Computed values

When K2VI3F in Immm, orthorhombic is calculated with r2SCAN+D3(BJ)-ATM, the E_f is -1.87 eV per atom.

We ran LDA on Ag8Al in I4/mmm, tetragonal (remark: doubtful: it includes the strain energy of another functional's geometry) and found that its E_f is -0.02 eV per atom.

We ran SOGGA on Sc2InAlGa2N6 in Pm, monoclinic and found that its E_f is -0.88 eV per atom.

We ran r²SCAN on TaNbCu3Ag3 in P4mm and found that its E_f is 0.29 eV per atom.

When CaSn2Se3 in P-3m1, trigonal is calculated with PBEsol, the E_f is -0.94 eV per atom.

When AgCu2Zn4 in I4/mmm is calculated with PET-OMAD-S (machine-learned potential), the E_f is -0.03 eV per atom.

When RbNaCdSe2 in I-4m2 is calculated with PET-OMat-S (machine-learned potential), the E_f is -0.94 eV per atom.

When SnGe12Si3 in P3m1, trigonal is calculated with TM (remark: doubtful: it includes the strain energy of another functional's geometry), the E_f is 0.05 eV per atom.

We ran BEEF-vdW on CsKPt3Se4 in Fmm2, orthorhombic and found that its E_f is -0.69 eV per atom.

We ran RPA@r2SCAN on B4P2AsSb in P-4m2 and found that its E_f is -0.14 eV per atom.

We ran RPA@r2SCAN on WPtAu in P4/nmm, tetragonal (remark: doubtful: it includes the strain energy of another functional's geometry) and found that its E_f is -0.11 eV per atom.

We ran LDA on BaPt2 in Fd-3m, cubic and found that its E_f is -0.82 eV per atom.